Computed values

H-covered Si(001)-2×1, band of the Ge-H stretch of GeH2 bonded to two Si (the lower in wavenumber of 2 such; one mode per cell) at the reacting site before the step H* + H* → H2(g) (with both atoms from the first of two neighbouring top atoms that aren't dimerised (SiH-H and GeH-H); each site atom also has an outer H), 2.4 nm² cell by rev-vdW-DF2 => ν̃_harm 1999 cm⁻¹